Calculated properties

According to r2SCAN, IrAl3 in P63/mmc, #194 (Na3As-type structure, in tension along [0001], other stresses relaxed) (remark: this method missed its lab check) has an ideal tensile strength σ_ideal at the first Cauchy stress maximum of 26.7 GPa and an ideal strength to Young's modulus ratio of 0.075. At the RPBE level, the (0001) twin boundary in WC-type TaN (pulled along its normal at 0 K with the lateral lattice held, 16-site bicrystal 2.9 Å across at its narrowest with boundaries 11 Å apart, 520 eV cutoff) (remark: not checked against measurements; usually a few % past an instability) shows a maximum normal stress in a first-principles tensile test of 74.3 GPa.